Simulation summary

Formula  System  Theory  Remark  Initial-state contribution to the O 1s binding energy shift from the average over O atoms in the defect-free film [eV]  Initial-state chemical shift of the O 1s XPS binding energy from the same atom's defect-free value [eV]
amorphous InGaZnO4  O atom (bonded to 1 In and 3 Ga; 2.63 Å from the defect) at an O vacancy holding two H (charge +2; as one H on metal and a hydroxyl; the missing O was bonded to 2 In, 1 Ga and 1 Zn; nearest metals In at 2.0 Å, Zn at 2.1 Å, Ga at 2.3 Å, In at 2.8 Å and Zn at 3.2 Å)  r²SCAN  not checked against measurements; a learned potential made the glass; without the cell's charged background, about 0.2 eV higher per unit of positive charge; with the core hole its sign may differ  0.46  0.12